Calculated properties

compound & case & theory & remark & shortest Ru-Ta bond length between adsorbate and surface [Å] \\
\hline
Ru(EtCp)2 adsorbed on bare cubic TaN(100), distorted & coverage 0.65 × 10¹⁴ cm⁻², molecular state & rev-vdW-DF2 & partly dissociated, with a bond stretched by over 18%; the thin slab distorts; the surface is metastable, as it has a lower form; a bond of the surface opens & 2.31 \\